Computed values

When an inhibitor layer of trimethoxy(propyl)silane (bound by Si(nPr)(OMe)3 + H* → SiC5H13O2* + CH4O) on methyl-functionalized amorphous SiO2 (model of SiOCH) with 2.8 Si-CH3/nm² and 1.4 OH/nm² (1.45 nm² cell) is calculated with optB88-vdW//r2SCAN+rVV10 (remark: r2SCAN+rVV10 missed its lab check on layers' densities and losses; another form might fill its gaps; one patch of a glass that a learned potential made; the slab may have a lower form; this layer may not form), the saturation coverage (until sites run out or further molecules gain over 0.6 eV less than the first) is 0.7 molecules per nm².

We ran LDA on r2SCAN+rVV10 geometries on a wurtzite AlN(0001) capacitor with short-circuited W(110) electrodes (12 cation planes thick, bcc W strained to fit the film, abrupt single-domain model) (remark: the same calculation in r2SCAN+rVV10 missed its lab check; includes any change in the interface's bonding) and found that its change in the electron barrier on polarization switching (pointing away from the electrode minus toward it) is -0.80 eV.

When GeH4 adsorbed on the clean m-HfO2(-111) surface (coverage 0.76 per nm², intact) is calculated with r2SCAN+rVV10, the shortest bond from adsorbate H to surface Hf is 2.43 Å and the largest change in Ge-H bond length on adsorption is 0.016 Å.

When the band of the torsion of CH3 bonded to C (mixed with the Hf-N stretch of N bonded to two C and Hf; torsion of CH3 bonded to N; one mode per cell) at the reacting site after the step Si-H* + Hf(NEtMe)4 → Si-Hf(NEtMe)3* + HNEtMe on Si(111), with one H on each top Si atom (1.2 nm² cell) is calculated with rev-vdW-DF2 (remark: the product may have lower forms), the harmonic wavenumber is 294 cm-1.

We ran TASK on r2SCAN+rVV10 geometries on MoSe2 (2H polytype, P63/mmc) containing 5.0×10²⁰ N atoms per cm³ on 1.56% of its Se lattice sites (bulk layered crystal, periodic array of neutral dopants, at the undoped r2SCAN+rVV10 lattice, no spin-orbit coupling) (remark: not checked against measurements; its carriers are neither clearly free nor bound) and found that its shift on doping of the lowest level into which the conduction band edge splits (minority spin) is -0.010 eV, its spectral weight of the lowest level into which the conduction band edge splits (minority spin) is 17 %, its shift on doping of the second-lowest level into which the conduction band edge splits (minority spin) is 0.051 eV, its spectral weight of the second-lowest level into which the conduction band edge splits (minority spin) is 61 %, its shift on doping of the third-lowest level into which the conduction band edge splits (minority spin) is 0.129 eV and its spectral weight of the third-lowest level into which the conduction band edge splits (minority spin) is 15 %.

We ran r2SCAN+rVV10 on a surface Ir atom (bonded to 9 Ir, and to Cl of the adsorbate; 0.1 Å above the adsorbate-free surface's top heavy atom) beside intact adsorbed MoO2Cl2 on adsorbate-free Ir (111) facet (coverage 0.98 per nm²) (remark: partly dissociated, with a bond stretched by over 18%; at best metastable, as a reacted form is lower) and found that its shortest bond length Ir-Ir is 2.69 Å, its longest bond length Ir-Ir is 2.77 Å and its bond length Ir-Cl (to the adsorbate) is 2.38 Å.

We ran PBE0-D3(BJ)//ωB97X-D3(BJ) on CrO2Cl2 + HCOOH → CrO2(HCOO)Cl + HCl (gas-phase protonolysis) (remark: the same calculation in ωB97M-V missed its lab check on transition metals' reaction enthalpies) and found that its reaction enthalpy at 298 K is 40.6 kJ/mol.

We ran RPBE on F_i in VSi2 (P6222, No. 180) (remark: not checked against measurements) and found that its formation energy relative to that of F's most stable site (extreme V-rich limit, where a native defect costs no energy) is 1.59 eV, its formation energy relative to that of F's most stable site (extreme Si-rich limit, where a native defect costs no energy) is 2.60 eV and its formation energy relative to that of F's most stable site (chemical potentials midway between their two extremes) is 0.98 eV.

We ran r2SCAN+rVV10 on a surface Ni atom (bonded to 4 Si, and to Cl and W of the adsorbate; 0.3 Å above the adsorbate-free surface's top heavy atom) beside intact adsorbed WOCl4 on bare NiSi(010), in the setting Pnma, whose b is the shortest axis (coverage 0.89 per nm²) (remark: the thin slab distorts; the surface is metastable, as it has a lower form; at best metastable, as a reacted form is lower) and found that its shortest bond length Ni-Si is 2.28 Å, its longest bond length Ni-Si is 2.34 Å, its bond length Ni-Cl (to the adsorbate) is 2.25 Å and its bond length Ni-W (to the adsorbate) is 2.71 Å.

We ran PBE0-D3(BJ)//ωB97X-D3(BJ) on the process W(CF3)F5(g) + e⁻ → W(CF3)F4⁺(g, rearranged) + F(g) + 2e⁻ (remark: not checked against measurements) and found that its thermochemical threshold energy at 0 K is 13.28 eV.

When loss of H⁺ from gas-phase IrH(CO)3⁺ leaving neutral Ir(CO)3 is calculated with ωB97M-V//ωB97X-D3(BJ) (remark: not checked against measurements), the dissociation energy at 0 K is 8.52 eV.

We ran B2GP-PLYP-D3(BJ)//ωB97X-D3(BJ) on gaseous OsOCl3⁻ (singlet, anion of: trichlorooxoosmium) and found that its electronic energy of the triplet relative to the singlet is 0.40 eV.

We ran GGA-PBEsol on NbPtSi (Pnma, No. 62) (r2SCAN structure, axes b < a < c) and found that its ballistic conductance per area (across the (111) plane) is 0.382 ×10¹⁵ S/m².

When C_i–O_i in 4H-SiC (4H polytype, charge +2, Cs symmetry, local vibrational mode: the 3rd highest of 6 found about its light atoms) is calculated with PBEsol at r2SCAN's lattice (remark: further local modes may be missing), the harmonic wavenumber is 1043 cm-1.

When the gas-phase dissociative ionization e⁻ + GaH(OtBu) → GaH⁺ + OtBu + 2 e⁻ is calculated with CCSD(T)//ωB97X-D3(BJ) (remark: not checked against measurements), the thermochemical threshold energy at 0 K is 10.97 eV.

When the reaction Si-O + H2 → Si-H + H-O of one molecule with one Si-O bond in a-SiO2 with OH:Si = 1:6 (Si36O75H6 cell) (lowest found in a search over such bonds) is calculated with r2SCAN+rVV10 (remark: this method missed its lab check on reaction energies; the glass is a bond-switching model), the reaction energy (from the free gas and the empty glass, negative if favourable) is 0.58 eV.

We ran HSE06 on r2SCAN geometries on an O atom (bonded to 2 In and 1 Zn; 3.36 Å from the defect) at interstitial H (charge -1; as H on metal; nearest metals Ga at 1.7 Å, In at 1.9 Å, Zn at 2.2 Å, Ga at 3.0 Å and In at 3.4 Å) in amorphous phase of In-Ga-Zn-O with 3:1:2 cation stoichiometry (remark: such values missed their lab check; a learned potential made the glass; the structure isn't a minimum in HSE06; usually not the lowest form at this charge) and found that its quadrupole coupling C_Q of ¹⁷O is 4.55 MHz.

We ran scalar-relativistic r2SCAN on a neutral Al atom interacting with a neutral Pd atom in vacuum (lowest electronic state found, the interaction energy over the bare nuclei's repulsion) (remark: not checked against measurements) and found that its screening function (1.8 Å apart) is -0.000323 and its screening function (2 Å apart) is -0.000688.

When an In atom (bonded to 6 O; 2.76 Å from the defect) at interstitial H (charge +1; as a hydroxyl; nearest metals Zn at 2.4 Å, In at 2.6 Å, Ga at 2.6 Å, In at 2.8 Å and In at 3.1 Å) in amorphous phase of In-Ga-Zn-O with 5:1:3 cation stoichiometry is calculated with HSE06 on r2SCAN geometries (remark: such values missed their lab check, which had only other elements; a learned potential made the glass), the quadrupole coupling C_Q of ¹¹⁵In is 280 MHz.

When a surface Mo atom (bonded to 10 Mo, and to 2 C and Co of the adsorbate; 0.2 Å above the adsorbate-free surface's top heavy atom) beside intact adsorbed CoCp2 on adsorbate-free Mo (110) facet (coverage 0.89 per nm²) is calculated with PBEsol ΔSCF on r2SCAN+rVV10 geometries (remark: its lab check passed, but had no case like this; partly dissociated, with a bond stretched by over 18%), the core-level Mo 3d5/2 binding energy (from the Fermi level, calibrated to one measured line) is 227.81 eV and the core-level Mo 3d5/2 binding-energy shift (relative to the substrate's own line) is -0.08 eV.

When the gas-phase reaction Co(CO)2(NO)(PMe3) → Co(CO)2(NO) + PMe3 is calculated with ωB97M-V//PBE0-D3(BJ) (remark: this method missed its lab check; the functionals disagree widely; spin-contaminated), the bond dissociation enthalpy at 298 K is 151.3 kJ/mol, the Gibbs energy of reaction at 298 K and 1 bar is 99 kJ/mol, the Gibbs energy of reaction at 500 K and 1 bar is 60 kJ/mol and the Gibbs energy of reaction at 700 K and 1 bar is 23 kJ/mol.

We ran r²SCAN on a Zn atom (neighbours O at 1.93, 1.98, 2.05 and 2.20 Å; nearest metal Ga at 2.78 Å; 1.87 Å from the defect) at an O vacancy (charge +1; the missing O was bonded to 1 In, 1 Ga and 2 Zn; nearest metals Zn at 1.9 Å, Ga at 2.0 Å, In at 2.5 Å, Zn at 2.9 Å and Ga at 3.7 Å) in amorphous InGaZnO4 quenched at 3 K/ps (remark: a learned potential made the glass; this form is never the stable one in HSE06) and found that its net s spin on the atom (in its PAW sphere) is 0.008 electrons, its net p spin on the atom (in its PAW sphere) is 0.013 electrons and its net d spin on the atom (in its PAW sphere) is 0.023 electrons.

We ran GGA-PBEsol on Ir_5/TiO2(110) (rutile, clean surface) (lowest form found, unreacted with the surface) (remark: the same calculation in r2SCAN+rVV10 missed its lab check; depends on the slab's thickness) and found that its binding energy per atom against isolated adatoms (positive if bound) is 2.49 eV, its energy to detach one atom as an isolated adatom is 3.37 eV, its energy per atom relative to the bulk metal is 2.63 eV, its binding energy per atom against free atoms (positive if bound) is 5.75 eV and its energy to split into adsorbed clusters of 3 and 2 atoms is 3.73 eV.

When gaseous HfEt(NMe2)3 (name: tris(dimethylamido)(ethyl)hafnium) is calculated with ωB97X-D3(BJ), the Hirshfeld charge on the Hf atom is 0.68 e, the Hirshfeld charge on the ethyl ligand is -0.24 e and the Hirshfeld charge on each dimethylamido ligand is -0.15 e.

When an O atom (bonded to 1 Ga and 2 Zn; 3.27 Å from the defect) at an O vacancy holding one H (charge -1; as H on metal; the missing O was bonded to 1 In, 1 Ga and 1 Zn; nearest metals Zn at 1.5 Å, Ga at 1.6 Å, In at 2.4 Å, Ga at 3.1 Å and Zn at 3.3 Å) in amorphous phase of In-Ga-Zn-O with 1:3:2 cation stoichiometry is calculated with LAK on r2SCAN geometries (remark: such values missed their lab check; a learned potential made the glass; the structure isn't a minimum in HSE06; metals trap two of the electrons, and in HSE06 such forms are almost never as stable as charge +1; the sign means little, as η is near 1), the quadrupole coupling C_Q of ¹⁷O is 3.32 MHz.

We ran harmonic transition-state theory on rev-vdW-DF2 on SiHI* → SiI* + H* on C49 TiSi2(021) (Si-terminated, a < c < b setting) (remark: this method missed its lab check on barriers) and found that its log10 of the forward rate constant in s⁻¹ (200 °C) is 11.2, its log10 of the forward rate constant in s⁻¹ (300 °C) is 11.5, its log10 of the forward rate constant in s⁻¹ (400 °C) is 11.8 and its log10 of the backward rate constant in s⁻¹ (300 °C, per site at unit coverages) is 7.0.

We ran r²SCAN on an O atom (neighbours In at 2.07 Å (which has 5 O), In at 2.11 Å (5 O), In at 2.14 Å (6 O)) in In2O3 in the amorphous phase (defect-free, quenched sample 3) (remark: not checked against measurements; a learned potential made the glass) and found that its initial-state O 1s binding-energy shift (relative to its element's mean in the defect-free film) is -0.09 eV.

We ran scalar-relativistic r2SCAN on a neutral N atom interacting with a neutral Hf atom in vacuum (lowest electronic state found, the interaction energy over the bare nuclei's repulsion) (remark: not checked against measurements) and found that its screening function (0.5 Å apart) is 0.0517, its screening function (0.6 Å apart) is 0.0341 and its screening function (0.7 Å apart) is 0.0223.

When AlHF2* → AlHF* + F* on Al/Ni-terminated NiAl(110) is calculated with harmonic transition-state theory on optB88-vdW//rev-vdW-DF2 (remark: the same calculation in rev-vdW-DF2 missed its lab check on barriers), the log10 of the forward rate constant in s⁻¹ (200 °C) is 4.0, the log10 of the forward rate constant in s⁻¹ (300 °C) is 5.7, the log10 of the forward rate constant in s⁻¹ (400 °C) is 6.9, the log10 of the backward rate constant in s⁻¹ (300 °C, per site at unit coverages) is 12.1 and the log10 of the reaction probability per collision from the gas (300 °C) is 0.0.

When the gas-phase reaction FeI3 → FeI2 + I is calculated with CCSD(T)//PBE0-D3(BJ) (remark: a large T1 diagnostic), the bond dissociation enthalpy at 298 K is 146.0 kJ/mol.

We ran HSE on an O vacancy near the interface of m-HfO2(001) on a-SiO2 (2.5 Å into the monoclinic HfO2 from interface 1, total charge 0, reaction: among the atoms of the O vacancy + H2, a step that breaks Hf-H and forms Hf-H and Hf-H) (remark: one path at one site in one model; the start was held apart, and is no minimum; the path dips below its end; the products have a lower arrangement; not checked against measurements) and found that its reaction energy (final less initial state) is -0.95 eV.

We ran r2SCAN+rVV10 on monolayer MoSe2 on monolayer WSe2 at 0° twist with AbA BcB stacking (sites lettered from the bottom, anions in capitals, strained to a common lattice, doped by two symmetric gates, carriers at 300 K, atoms held fixed) (remark: not checked against measurements; rough if the carriers fill a light pocket) and found that its Fermi level minus the valence band maximum with 3×10¹³ holes per cm² is -53 meV, its Fermi level minus the valence band maximum with 1×10¹³ holes per cm² is -1 meV, its Fermi level minus the valence band maximum with 0.3×10¹³ holes per cm² is 37 meV, its Fermi level minus the conduction band minimum with 0.3×10¹³ electrons per cm² is -35 meV, its Fermi level minus the conduction band minimum with 1×10¹³ electrons per cm² is -2 meV and its Fermi level minus the conduction band minimum with 3×10¹³ electrons per cm² is 19 meV.